Calculated properties

At the r²SCAN ΔSCF on r²SCAN+rVV10 geometries level, an O atom (in a molecule with no bond to the surface; bonded to H and C; accepting an H bond from O, donating an H bond to O) of intact adsorbed MeOH on α-cristobalite SiO2 (101) with a trimethylsiloxy grafting density of 2.4 nm⁻² and a surface OH density of 2.4 nm⁻² (surface coverage 0.61 nm⁻²) (remark: its lab check passed, but had no case like this; one of several forms of this termination) shows an O 1s binding energy (referenced to the vacuum level of the adsorbate-free surface, calibrated to one measured line) of 537.82 eV, an O 1s binding energy shift relative to the substrate peak of 0.55 eV, an O 1s XPS shift due to initial-state effects, measured from the substrate's own peak of 0.17 eV and an O 1s final-state shift vs. the substrate line of 0.38 eV.
At the RPBE-D3//r²SCAN+rVV10 level, MoCl5 on Si(111) terminated by one CH3 group per surface Si atom (not dissociated, surface concentration 0.87E14 cm-2) (remark: not checked against measurements; the gap nearly closes, so it's sensitive to the cell and method) shows an adsorption energy (negative if bound) of -0.82 eV.
According to ωB97X-D3(BJ), the gas-phase reaction MoOF4 + SiH3OSiOSiH3 → MoO(SiF(OSiH3)2)F3 (second reactant: a molecular model of a twofold Si, which is a silylene; surface modeled: silica) has a Δ_rS(298 K, 1 bar) of -164.4 J/(mol K) and a zero-point energy correction to the reaction enthalpy of 6.9 kJ mol⁻¹.
At the DFT-r2SCAN level, Al-site Ni at the [1-10] symmetric tilt Σ3 (112) grain boundary in CsCl-type NiAl (most stable site, one antisite atom per 0.80 nm²) shows a minimum Ni-Al distance from the antisite atom of 2.37 Å, a distance from the Ni antisite atom to the nearest other Ni atom of 2.47 Å, a Bader charge of the antisite Ni atom of -0.54 e and an atomic volume of the Ni antisite from Voronoi tessellation of 11.9 Å³.
According to rev-vdW-DF2, the elementary step Al(C2H5)3Cl* → Al(C2H5)2Cl* + C2H5* on CoAl(110) with mixed Al/Co termination (remark: close to its periodic image, so may depend on the cell's size; the barrier may be too low, as DFT didn't follow the whole path) has an Al-C bond length in the transition state (breaking bond) of 2.99 Å, an absolute value of the transition-state imaginary frequency, frozen slab of 121 cm-1, a net QTAIM charge on the adsorbate in the transition state of -0.62 e and a ZPE correction to E_a,fwd of -0.03 eV.
At the HSE06 on r²SCAN geometries level, an O atom (bonded to 3 In and 1 Zn; 3.99 Å from the defect) at interstitial H (charge +1; as a hydroxyl; nearest metals Zn at 2.4 Å, In at 2.5 Å, Ga at 2.6 Å, Ga at 2.9 Å and In at 2.9 Å) in a-InGaZnO (In:Ga:Zn = 3:1:2) (remark: such values missed their lab check; a learned potential made the glass; includes a lasting rearrangement of the glass) shows a nuclear quadrupole coupling constant C_Q of ¹⁷O of -1.81 MHz.
According to rev-vdW-DF2//r²SCAN+rVV10, the removal of one surface atom as CoF3(g) on initially bare CoSi2(111), ending in a Si-Co-Si trilayer, after adsorbing 12.8 F per nm² (1.10 nm² cell) (remark: not checked against measurements; a rebuilt layer, which a real surface needn't reach; an upper bound) has an E_removal (easiest site found, any ligands from the surface) of 7.41 eV.
At the CCSD(T)//PBE0-D3(BJ) level, the gas-phase reaction TaH3 → TaH2 + H (remark: not checked against measurements; spin-orbit coupling is treated only roughly; the program warned about an electronic state) shows a bond strength as the dissociation enthalpy at T = 298 K of 314.3 kJ mol⁻¹.
At the PBEsol + non-self-consistent spin-orbit coupling on rescaled r²SCAN geometries level, a free-standing 0.95 nm thick (100) film of Mo (space group Im-3m) (6 atomic layers, 300 K, current along [011]) (remark: not checked against measurements) shows a G_ball/W (ΔE_F = -0.2 eV) of 13.2 G₀/nm, a G_ball/W (ΔE_F = -0.1 eV) of 13.4 G₀/nm, a G_ball/W (ΔE_F = +0.1 eV) of 10.8 G₀/nm and a G_ball/W (ΔE_F = +0.2 eV) of 9.13 G₀/nm.
According to DFT-PBEsol, the Al adatom on the Al/Cu-terminated (001) surface of C2/m CuAl (ideal bulk cut, most stable termination, unit cell with β = 125°) (remark: the same calculation in r2SCAN missed its lab check on pure metals' adatoms) has a migration energy E_m for motion along [0-10] of 0.46 eV, a total activation energy of diffusion (E_form + E_mig) in the [0-10] direction, stoichiometric crystal at 300 °C of 0.87 eV, an activation energy for migration across [0-10] of 0.92 eV and a sum of formation and migration energies for diffusion across [0-10], stoichiometric composition at 300 °C of 1.33 eV.
According to r²SCAN + one-dimensional multiphonon theory with HSE06 coupling, K on Ga's site in wurtzite GaN (space group P63mc) (net spin 1 μB at charge -1 and 0 μB at charge -2) (remark: from an extrapolated curve; other routes probably dominate; such values missed their lab check badly, and real capture can be far faster) has a hole capture cross-section σ_p at 300 K via direct multiphonon emission, defect charge q = -2 before capture of 2.7e-18 cm².
According to r²SCAN+rVV10, halite-structured GaN with a cation-site Mg occupancy of 12.5% and compensating nitrogen vacancies making up 4.17% of the N sublattice (zero stress, one Ga42Mg6N46 special quasirandom structure (SQS)) (remark: this method missed its lab check) has an energy above the wurtzite phase of 598.7 meV per formula unit.
According to rev-vdW-DF2, the reaction cyclo[CH(Si)CHCHCHCH]* → (Cp)* + Si* on Si-terminated Mo3Si(110) (remark: this method missed its lab check) has an E_TS − E_IS, with the adsorbed reactant as initial state of 0.22 eV.
At the PBE0-D3(BJ)//ωB97X-D3(BJ) level, gaseous W(O)Me2 (name: dimethyloxotungsten) (remark: not checked against measurements; a ground state's spin is unsure) shows a vertical ionisation energy (VIE) of 8.36 eV, an adiabatic ionization energy (AIE) of 7.31 eV, a vertical electron affinity (VEA) of 0.93 eV and an adiabatic EA of 0.97 eV.
According to DFT-r2SCAN, an interstitial O2 molecule in a-GaZnO with Ga:Zn = 1:5 (charge -1, as a superoxide ion, with O bonded to Ga at 2.19 Å, Zn at 2.49 Å, and O bonded to Zn at 2.02 Å, Zn at 2.11 Å) (remark: a learned potential made the glass) has a length of the O-O bond of 1.333 Å, a wavenumber of the highest harmonic normal mode of the defect in a frozen host of 1096 cm-1 and a mean atoms-in-molecules (AIM) charge of that oxygen of -0.43 e.
At the r²SCAN+rVV10 level, orthorhombic HfO2 (Pbcn, nonpolar) with cation substitution levels of 6.25% Gd and 3.12% Ti and a compensating O-site vacancy fraction of 1.56% (zero stress, one Hf29Gd2TiO63 special quasirandom structure (SQS)) (remark: not checked against measurements) shows a shortest lattice parameter of the pseudocubic cell of 4.966 Å, a b_pc (a_pc ≤ b_pc ≤ c_pc) of 5.193 Å and a largest of the three pseudocubic cell lengths of 5.645 Å.
According to DFT-PBEsol, TiO2 in its rutile form ((111) film strained 50% of the way to the lattice of SnO2, space group Cc, the ideal rutile cell's axes a ≤ b, single domain at 0 K and fixed strain) (remark: the same calculation in r2SCAN+rVV10 missed its lab check; the cell is polar, so this may be a frozen ferroelectric's response; undoped rutile TiO2 comes out much too soft) has a ΔD/(ε_0 ΔE) normal to the film between E = ±1 MV/cm of 283, a polarisation response to a 1 MV/cm field normal to the film, in the less polarisable sense of 21.53 μC cm⁻² and an energy stored per unit volume at a through-thickness field of 1 MV/cm of the stiffer polarity of 9.00 J/cm³.
According to DFT-r2SCAN, an isolated In atom dissolved interstitially in an amorphous Si-rich SiN:H dielectric (H atomic fraction 13%) (charge state +1, ground-state site in each structural model, averaged over models) (remark: the glass is a bond-switching model) has a N↑ − N↓ of 0 μB.
According to r²SCAN on r²SCAN+rVV10 geometries, a C atom (in C9H10O2Ru; bonded to H, 2 C and Ru; one of 5 alike) of reacted RuCpEt(CO)2 (inserted into a surface Si-N bond) on a-Si3N4 surface at coverages of 4.3 nm⁻² for NH2 and 4.3 nm⁻² for NH (surface coverage 0.86 nm⁻²) (remark: one small patch, and a learned potential made the glass; the surface is metastable, as it has a lower form; other products may be lower) has a Bader charge on C in the ground state of -0.22 e, a Q_Bader of C (final state, incl. core-hole charge) of -1.25 e, an extra electrons in the adsorbate's Bader volumes with the core hole relative to the ground state (overestimate of charge transfer) of 0.13 and a highest minus lowest initial-state C 1s core-level shift (CLS) among like atoms of 0.19 eV.
According to ωB97M-V/C-PCM//B3LYP-D4, the aqueous cleavage of the Si-Cl bond of Si(OH)3-Cl by F⁻ (3 further explicit waters, etchant at 1 mol/L, associative path) (remark: this method missed its lab check) has an overall free-energy barrier ΔG‡ (25 °C, largest climb from the reactants or any earlier minimum) of 22.3 kJ mol⁻¹ and a log10 of the pseudo-first-order Eyring rate constant per bond in s⁻¹ at 25 °C and 1 mol/L etchant of 8.9.
At the optB88-vdW//r²SCAN+rVV10 level, the reaction [C6H4N3]* + HfCp(NMe2)3 → NMe2* + [C6H4N3]Hf(C5H5)(NMe2)2* (HfCp(NMe2)3 = (cyclopentadienyl)tris(dimethylamido)hafnium) at a full inhibitor layer of benzotriazole (bound by benzotriazole → C6H4N3* + ½ H2; 4.7 per nm²), less one molecule per cell, on clean Cu(111) surface (lateral cell area: 1.48 nm²) (remark: not checked against measurements; a higher saddle may lie on the way; a surface atom is drawn up, over an unknown barrier; from a constrained structure, not a true saddle) shows an E_TS − E(separated reactants) of 1.24 eV and a barrier height measured from the adsorbed state of 2.29 eV.
At the rev-vdW-DF2 level, C_O in free-standing monolayer SnO (remark: such values missed their lab check) shows a transition level ε(−/0) measured from the VBM of 1.44 eV, a transition level ε(−/0) measured down from the CBM of 1.61 eV, a (0/-1) charge transition level relative to the vacuum level of -4.15 eV, a transition level ε(2−/−) measured from the VBM of 2.58 eV, a transition level ε(2−/−) measured down from the CBM of 0.47 eV and a (-1/-2) charge transition level relative to the vacuum level of -3.00 eV.
At the r²SCAN ΔSCF on r²SCAN+rVV10 geometries level, a C atom (bonded to 2 H, and to 2 Ru and Al of the surface) of intact adsorbed CH2 on pristine RuAl (110) facet (surface coverage 1.00 nm⁻²) (remark: not checked against measurements) shows a shift in C 1s core ionisation energy (binding energy plus adsorbate-free surface work function) relative to carbon attached to 4 H in CH4 gas of -3.00 eV, an initial-state C 1s binding energy shift (vs. C bound to 4 H in gaseous CH4, work function of the adsorbate-free surface added) of 1.66 eV and a screening contribution to the C 1s binding energy shift with respect to C bound to 4 H in gaseous CH4, with the work function of the adsorbate-free surface added of -4.66 eV.
At the RPBE on rescaled r²SCAN geometries level, a free-standing 0.27 nm thick (110) film of Rh (space group Fm-3m) (2 atomic layers) (remark: this method missed its lab check on elements' work functions) shows a Φ of 4.95 eV.
According to HSE06 on r²SCAN+rVV10 geometries, CaHfO3 (perovskite) (film orientation: (001), biaxial strain: -3%, SG: P21/m) (remark: not checked against measurements) has a calculated band gap of 6.14 eV.
According to PBEsol ΔSCF on r²SCAN+rVV10 geometries, a C atom (in C9H21O6Ti; bonded to 2 O and 2 C) of the adsorbed product of the step O-Ti(OiPr)3* + O3 → O-Ti(OiPr)2(OCMe2-OOOH)* (earlier: Ti(OiPr)4 binds at O-H and loses OiPr as iPrOH) on hydroxylated anatase TiO2(001), with 4.7 terminal OH per nm² (coverage 0.78 per nm²) (remark: not checked against measurements; the real surface's full reconstruction is left out; the product may have lower forms) has a core-level C 1s binding-energy shift (relative to C bonded to H, O and 2 C in gaseous Ti(OiPr)4) of 1.22 eV.
At the BEEF-vdW + harmonic transition-state theory on rescaled rev-vdW-DF2 geometries and vibrations level, B migration toward the Ni/Si-terminated (111) face of NiSi from just beneath it (axes b < a < c, 1.3 B atoms/nm², from its most stable site up to 2.15 Å deep to that on the surface) (remark: not checked against measurements; almost no barrier, so only a formal rate) shows a log₁₀ rate constant (s⁻¹) at 200 °C of 12.5, a log₁₀ rate constant (s⁻¹) at 300 °C of 12.6 and a log₁₀ rate constant (s⁻¹) at 400 °C of 12.6.
According to B2GP-PLYP-D3(BJ)//ωB97X-D3(BJ), the electron-induced heterolytic cleavage TiF2(NH2) → TiF(NH2)⁺ + F⁻ in the gas phase (remark: not checked against measurements) has a thermochemical threshold E_th(0 K) of 10.15 eV.
At the DFT-r2SCAN level, an O atom (bonded to 3 In and 1 Zn; 3.70 Å from the defect) at interstitial H (charge +1; as a hydroxyl; nearest metals In at 2.5 Å, In at 2.7 Å, Zn at 2.7 Å, In at 2.9 Å and In at 3.1 Å) in amorphous In-Ga-Zn oxide (In:Ga:Zn = 10:1:1) (remark: such values missed their lab check; a learned potential made the glass; the sign means little, as η is near 1) shows a nuclear quadrupole coupling constant C_Q of ¹⁷O of -0.62 MHz and an EFG tensor asymmetry of 0.96.
At the PBE0-D3(BJ)//ωB97X-D3(BJ) level, the dissociation of gaseous AuCl(PF3) into AuCl and PF3 (remark: not checked against measurements) shows a bond dissociation energy at 0 K of 2.40 eV.
According to PBE0-D3(BJ), gaseous InH3(NH2Me) has a dipole moment of 4.71 D, a HOMO energy level of -7.28 eV, a calculated HOMO-LUMO separation of 6.54 eV, a ZPVE of 222.9 kJ mol⁻¹, a standard absolute molar entropy, 298 K of 339 J/(mol K) and a harmonic frequency of the strongest IR band of 1754 cm-1.
At the r²SCAN+rVV10 level, initially bare bixbyite In2O3(111), after adsorbing 6.8 HCl per nm² (1.78 nm² cell) (remark: a rebuilt layer, which a real surface needn't reach) shows a VBM of the upper half of the slab vs. vacuum of -8.13 eV and a lowest unoccupied state in the upper half of the slab, referenced to the vacuum level of -5.02 eV.